First-principles data

tetragonal (P42/nmc) Hf0.5Zr0.5O2 with Ga on 6.25% of the cation sites and P on 6.25% of the cation sites (stress-free, one quasi-random Hf14Zr14Ga2P2O64 cell) was studied in r2SCAN+rVV10 (remark: the tetragonal cell is distorted, and is tetragonal only on average), where its average effective coordination number of P equals 4.0, its average first-shell bond length of P equals 1.560 angstrom, its average effective coordination number of O equals 3.0 and its average first-shell bond length of O equals 2.043 angstrom.